First-principles data

MS2 gives orthorhombic Hf2NTe (space group Pmm2) a density of states N(E) averaged over approximately EF ± 0.2 eV of 0.469 states/eV per atom and a mean Fermi velocity ⟨vF⟩ of 3.817 10⁵ m/s.
PBEsol gives orthorhombic ordered W0.5Mo0.5N (space group Imm2) (ε_biax = -1.6% in the (010) plane) a density of states N(E) averaged over approximately EF ± 0.2 eV of 0.427 states/eV per atom, an energy difference ΔE with respect to the unstrained lattice of 12.43 meV atom⁻¹ and a mean in-plane stress (negative in compression) of -12.59 GPa.
LDA predicts that monoclinic AlCoNb2S2 (space group Pm) (-1.5% [100] uniaxial strain, lateral dimensions fixed) has a density of states N(E) averaged over approximately EF ± 0.2 eV of 0.379 states/eV per atom.
r2SCAN gives cubic Br6Na2Os (space group Fm-3m) a density of states N(E) averaged over approximately EF ± 0.2 eV of 0.508 states/eV per atom, a spin polarization P close to the Fermi level of -100 % and a maximum atom-resolved spin moment of 1.236 μ_B.
PBE predicts that orthorhombic ordered Zr0.5Ti0.5Si (space group Pmn21) (+2% equibiaxial strain in (010), other strain components zero) has a density of states N(E) averaged over approximately EF ± 0.2 eV of 0.319 states/eV per atom, an energy difference ΔE with respect to the unstrained lattice of 13.47 meV atom⁻¹ and a mean in-plane stress (negative in compression) of 6.308 GPa.
PBEsol gives tetragonal As2BaFe2 (space group I4/mmm) (remark: doubtful) a density of states N(E) averaged over approximately EF ± 0.2 eV of 0.672 states/eV per atom.
PBE+D3(BJ) gives rhombohedral AsAuISb (space group R3m) a density of states N(E) averaged over approximately EF ± 0.2 eV of 0.618 states/eV per atom and a mean Fermi velocity ⟨vF⟩ of 5.768 10⁵ m/s.
PBEsol predicts that tetragonal Ba2O6RuSn (space group P4/mmm) (remark: not the ground state; doubtful: the run may have ended in a false, metastable or unconverged electronic or spin state) has a density of states N(E) averaged over approximately EF ± 0.2 eV of 0.509 states/eV per atom and a maximum atom-resolved spin moment of 0.002 μ_B.
MS2 gives trigonal As5Mo3TaW (space group P3m1) (same cell size and shape as TaWMo3P5) a density of states N(E) averaged over approximately EF ± 0.2 eV of 0.372 states/eV per atom.
PBE predicts that Ta3Nb2C5 (space group C2/m) has a density of states N(E) averaged over approximately EF ± 0.2 eV of 0.340 states/eV per atom.
r2SCAN predicts that rock-salt TeY has a density of states N(E) averaged over approximately EF ± 0.2 eV of 0.571 states/eV per atom, a mean Fermi velocity ⟨vF⟩ of 7.999 10⁵ m/s, a G_Hill of 25.75 GPa, a modulus of elasticity (Hill average) of 68.39 GPa, an elastic stiffness constant C11 of 164.4 GPa and an elastic stiffness constant C12 of 17.20 GPa.
PBEsol gives monoclinic Co2CrCuO4 (space group C2/m) (ε_biax = -0.5% in the (001) plane) a density of states N(E) averaged over approximately EF ± 0.2 eV of 0.240 states/eV per atom, a spin polarization P close to the Fermi level of 17.20 %, a maximum atom-resolved spin moment of 3.279 μ_B, an energy difference ΔE with respect to the unstrained lattice of 0.692 meV atom⁻¹ and a mean in-plane stress (negative in compression) of -1.923 GPa.
PBE gives monoclinic ordered PtNiGe0.5Si1.5 (space group Pm) (ε_biax = +1% in the (010) plane) a density of states N(E) averaged over approximately EF ± 0.2 eV of 0.356 states/eV per atom, an energy difference ΔE with respect to the unstrained lattice of 1.506 meV atom⁻¹ and a mean in-plane stress (negative in compression) of 1.794 GPa.
PBEsol predicts that Laves phase Bi2K (+3.6% equibiaxial strain in (001), other strain components zero) (remark: doubtful) has a density of states N(E) averaged over approximately EF ± 0.2 eV of 0.620 states/eV per atom.
WC predicts that NaCl-type CHf has a density of states N(E) averaged over approximately EF ± 0.2 eV of 0.143 states/eV per atom, a G_Hill of 191.0 GPa, a modulus of elasticity (Hill average) of 458.8 GPa, an elastic stiffness constant C11 of 541.9 GPa, an elastic stiffness constant C12 of 113.0 GPa and an elastic stiffness constant C44 of 176.7 GPa. Experiment gives CHf (Fm-3m) a shear modulus of 193 GPa (300 K), a Young's modulus of 410 GPa (reference value at or below room temperature), a C11 of 500 GPa (B1 NaCl, 298 K), a C12 of 114 GPa (B1 NaCl, 298 K) and a C44 of 180 GPa (B1 NaCl, 298 K).
PBE gives cubic AlSbV6 (space group Pm-3) (+3% equibiaxial strain in (111), other strain components zero) a density of states N(E) averaged over approximately EF ± 0.2 eV of 1.519 states/eV per atom, an energy difference ΔE with respect to the unstrained lattice of 24.81 meV atom⁻¹ and a mean in-plane stress (negative in compression) of 8.954 GPa.
PBE predicts that tetragonal C4Hf3Ta (space group P4/mmm) has a density of states N(E) averaged over approximately EF ± 0.2 eV of 0.184 states/eV per atom.
r2SCAN gives orthorhombic CuGe3Te4 (space group Cmmm) (at 6 GPa) a density of states N(E) averaged over approximately EF ± 0.2 eV of 0.339 states/eV per atom.
PBE gives rutile NbO2 a density of states N(E) averaged over approximately EF ± 0.2 eV of 0.518 states/eV per atom.
LDA gives D022 Ga3Ta (ε_biax = -1% in the (001) plane) a density of states N(E) averaged over approximately EF ± 0.2 eV of 0.178 states/eV per atom, an energy difference ΔE with respect to the unstrained lattice of 3.694 meV atom⁻¹ and a mean in-plane stress (negative in compression) of -3.843 GPa.
r2SCAN gives tetragonal Al2Cu (space group P4/mmm) a density of states N(E) averaged over approximately EF ± 0.2 eV of 0.263 states/eV per atom.
r2SCAN gives a sheet of MoVS4 (+2% uniaxial strain in its plane, at right angles to a shortest lattice vector) a density of states N(E) averaged over approximately EF ± 0.2 eV of 0.450 states/eV per atom, an energy difference ΔE with respect to the unstrained lattice of 3.893 meV atom⁻¹ and a uniaxial stress as force per unit width (positive for tension) of 2.165 N/m.
PBEsol gives hexagonal PTa (space group P-6m2) a density of states N(E) averaged over approximately EF ± 0.2 eV of 0.144 states/eV per atom.
optB86b-vdW gives trigonal GaNbTe2 (space group P-3m1) (same cell size and shape as ScNbTe2) a density of states N(E) averaged over approximately EF ± 0.2 eV of 0.398 states/eV per atom and a mean Fermi velocity ⟨vF⟩ of 3.891 10⁵ m/s.
PBEsol gives BiSb3Se2Te4 (space group Imm2) (at 1.5 GPa) a density of states N(E) averaged over approximately EF ± 0.2 eV of 0.589 states/eV per atom.
PBE gives cubic Si2W (space group Fm-3m) a density of states N(E) averaged over approximately EF ± 0.2 eV of 0.812 states/eV per atom and a total energy with respect to the P6222 structure of 791.6 meV atom⁻¹.
PBEsol predicts that trigonal AgCuInSn (space group P3m1) (+3% equibiaxial strain in (10-10), other strain components zero) has a density of states N(E) averaged over approximately EF ± 0.2 eV of 0.395 states/eV per atom, a mean Fermi velocity ⟨vF⟩ of 9.281 10⁵ m/s, an energy difference ΔE with respect to the unstrained lattice of 15.96 meV atom⁻¹ and a mean in-plane stress (negative in compression) of 4.019 GPa.
PBEsol predicts that monoclinic Pd3Pt2RuSi3 (space group Pm) (-2.25% [100] uniaxial strain, lateral dimensions fixed) has a density of states N(E) averaged over approximately EF ± 0.2 eV of 0.398 states/eV per atom, an energy difference ΔE with respect to the unstrained lattice of 7.000 meV atom⁻¹ and a σ_uniaxial (tensile > 0) of -7.152 GPa.
optB88-vdW predicts that monoclinic CoGe4NiPd2 (space group Pm) (under uniaxial strain of -0.75% in the [001] direction) has a density of states N(E) averaged over approximately EF ± 0.2 eV of 0.318 states/eV per atom.
MS2 predicts that cubic ordered LiMg0.5Cd0.5 (space group Fm-3m) has a density of states N(E) averaged over approximately EF ± 0.2 eV of 0.349 states/eV per atom and a mean Fermi velocity ⟨vF⟩ of 9.923 10⁵ m/s.
PBE gives hcp Ru (space group P63/mmc) a density of states N(E) averaged over approximately EF ± 0.2 eV of 0.844 states/eV per atom and a mean Fermi velocity ⟨vF⟩ of 6.276 10⁵ m/s.
vdW-DF-C09 predicts that triclinic AgCl4Sb (space group P-1) has a density of states N(E) averaged over approximately EF ± 0.2 eV of 0.665 states/eV per atom.